Calculated properties

crystal & space group & system & theory & remark & result \\
\hline
β-Ta$_2$H & - & crystal structure from r²SCAN, cell edges a, b, c in order of increasing length & LAK & - & mean Fermi velocity 6.66 ×10⁵ m/s \\
amorphous InGaZnO4 of low density (4.75 g/cm³) & - & Zn atom (with a share of the trapped electrons; neighbours O at 1.87 and 1.93 Å; nearest metal In at 2.57 Å; 2.35 Å from the defect) at an O vacancy (charge 0; the missing O was bonded to 1 In, 1 Ga and 2 Zn; nearest metals Zn at 2.1 Å, Ga at 2.2 Å, In at 2.3 Å, Zn at 2.4 Å and Zn at 3.0 Å) & HSE06 ΔSCF on r²SCAN geometries & not checked against measurements; a learned potential made the glass & core-level Zn 2p binding-energy shift (relative to its element's mean in the defect-free film) 0.03 eV \\
WN & Pm-3m & H trapped at a vacancy of N, H next to 4 W, including the vacancy's formation, H taken from H2 gas, removed N referred to the pure element & PBEsol on rescaled r²SCAN geometries & not checked against measurements & solution energy (without zero-point energy) 2.13 eV; solution energy (with zero-point energy from r2SCAN) 2.17 eV \\
gas-phase reaction of TiCl$_4$ with CH$_3$CH(CH$_3$)OH to form Ti(CH$_3$CH(CH$_3$)O)Cl$_3$ by proton transfer and HCl elimination & - & - & ωB97X-D3(BJ) & - & Ti-Cl distance (reacting bond in the first reactant) 2.16 Å; Ti-Cl Mayer bond order (reacting bond in the first reactant) 1.20; Hirshfeld charge on the Ti in the first reactant 0.42 e; H-O distance (reacting bond in the second reactant) 0.96 Å; H-O Mayer bond order (reacting bond in the second reactant) 0.98 \\
isolated system of one neutral tin atom and one neutral thallium atom & - & lowest electronic state found, relative to the separated-atom limit & scalar-relativistic MP2 & not checked against measurements & interaction energy (0.9 Å apart) 546.3 eV; interaction energy (1 Å apart) 348.8 eV; interaction energy (1.1 Å apart) 224.6 eV \\
bare CoSi2(111), ending in a Si-Co-Si trilayer & - & reaction Hf(NMe2)4 → C8H23HfN4* + H* (by C-H scission; Hf(NMe2)4 = tetrakis(dimethylamido)hafnium), 1.10 nm² cell, gas at 10 Pa & transition-state theory on rev-vdW-DF2//r²SCAN+rVV10 & this method missed its lab check on sticking probabilities; assumes that the H is carried off; with estimated vibrations & log10 of the net rate per site in s⁻¹, ignoring competing reactions (150 °C) -0.6; log10 of the net rate per site in s⁻¹, ignoring competing reactions (250 °C) 2.0; log10 of the net rate per site in s⁻¹, ignoring competing reactions (350 °C) 3.6; log10 of the net rate per site in s⁻¹, ignoring competing reactions (450 °C) 3.9 \\
Ru-Al compound RuAl & Pm$\bar{3}$m & Ge substituting for Ru at the unstable stacking fault for [001] slip on the (110) plane & r²SCAN & not checked against measurements; this method probably overstates the magnetism; the straight path's top, though a path that relaxes sideways is lower & segregation energy (on the site nearest the fault plane, negative if bound) 0.308 eV; segregation energy (on the lowest site near the fault, negative if bound) 0.009 eV \\
amorphous Si$_2$N$_2$O functionalized with NH$_2$ at 1.7/nm², OH at 3.4/nm² and NH at 3.4/nm² & - & reaction N-H* + GeCl4 → N-GeCl3* + HCl, in-plane cell area 1.18 nm², pressure of the gas 10 Pa & transition-state theory on optB88-vdW//r²SCAN+rVV10 & r2SCAN+rVV10 missed its lab check on sticking probabilities; its edge-sharing tetrahedra may be unusually reactive; one patch of a glass that a learned potential made; the slab has a lower form & log10 of the reverse rate constant in s⁻¹ (250 °C) 7.3; log10 of the reaction probability per collision (250 °C) -4.7 \\
surface obtained by adding 6.1 H atoms per nm² to bare Cu(111) & - & recoil ejection of H from the surface, topmost H, bonded to 3 Cu atoms of the slab, initial velocity along the outward normal, 0.66 nm² supercell, T = 0 K & r²SCAN molecular dynamics & this method missed its lab check on differences between elements' cohesive energies & threshold recoil energy 2.75 eV; ratio of the threshold recoil energy to the frozen-atom removal energy 1.01 \\
Cl at the Σ11 (332)[1$\bar{1}$0] symmetric tilt grain boundary in bcc Mo & - & areal solute density 1/0.93 nm⁻² & GGA-PBEsol & only its sign in r2SCAN was checked against measurements & Rice-Wang change in the work of separation per solute atom (negative if embrittling) (solute at its most stable site on either fracture surface) -4.35 eV \\
the gas-phase dissociative electron attachment e⁻ + Ru(CO)3(CNMe) → Ru(CO)3 + CNMe⁻ (as loosely held pieces) & - & CNMe: methyl isocyanide & r²SCAN-D4//ωB97X-D3(BJ) & not checked against measurements & thermochemical threshold energy at 0 K 2.23 eV \\
wurtzite BeO & P6$_3$mc & hydrogen interstitial, direction-averaged, defect charge +1, carrier-phonon scattering not included & HSE06 (partly with r²SCAN force constants) + T-matrix and Boltzmann transport & the same calculation in r2SCAN missed its lab check on dopants that give free carriers; the defect's scattering is probably a little low; rough, as an atom is too loosely held to be harmonic & threshold defect concentration (lowering the lattice thermal conductivity at 300 K by 10%) 6.3e+18 cm⁻³; threshold defect concentration (lowering the lattice thermal conductivity at 300 K by 50%) 8.4e+19 cm⁻³ \\
surface reaction NH$_2$(ads) + O(ads) → NH(ads) + OH(ads) on Rh(111) & - & - & harmonic transition-state theory on r²SCAN+rVV10//rev-vdW-DF2 & the same calculation in rev-vdW-DF2 missed its lab check on barriers; the slab's lower magnetic state isn't used & log10 of the forward rate constant in s⁻¹ (200 °C, per site at unit coverages) 0.5; log10 of the forward rate constant in s⁻¹ (300 °C, per site at unit coverages) 2.7; log10 of the forward rate constant in s⁻¹ (400 °C, per site at unit coverages) 4.3; log10 of the backward rate constant in s⁻¹ (300 °C, per site at unit coverages) 1.6 \\
non-crystalline Al$_2$O$_3$ with 7.2 surface OH groups per square nanometer & - & reaction O-H* + Ru(EtCp)2 → O-Ru(EtCp)* + EtCpH (Ru(EtCp)2 = bis(ethylcyclopentadienyl)ruthenium) at a full inhibitor layer of acetylacetone (enol) (bound by Hacac + OH* → C5H7O2* + H2O; 3.6 per nm²), in-plane cell area 1.11 nm², pressure of the gas 10 Pa & transition-state theory on ωB97M-V//r²SCAN+rVV10 & not checked against measurements; crowded by its periodic images; from a constrained structure, not a true saddle; one patch of a glass that a learned potential made; the slab has a lower form; with estimated vibrations & log10 of the rate constant of the reaction from the adsorbed state in s⁻¹ (250 °C) -34.0 \\
gaseous Ir(C5Me5)(CO)⁺ & - & cation of: carbonyl(pentamethylcyclopentadienyl)iridium & ωB97M-V//ωB97X-D3(BJ) & - & ground-state spin multiplicity 2 \\
C54 TiSi2(001) / 7.7 O atoms per nm² / bcc Mo(110) junction & - & written from lowest layer to highest, supercell of 4:11 surface cells, strained by no more than 2%, each crystal's close-packed rows at 13° to those just beneath, a-axis shortest, c-axis longest & r²SCAN + Landauer transport & this method missed its lab check on sharp joins of pure metals; an idealized interface; a lower structure may exist & specific resistance 3.39 fΩ m²; mean electron reflection probability (incident from the lower TiSi2) 60.5 %; mean electron reflection probability (incident from the upper Mo) 81.8 %; Landauer conductance per area 0.2100 ×10¹⁵ S/m² \\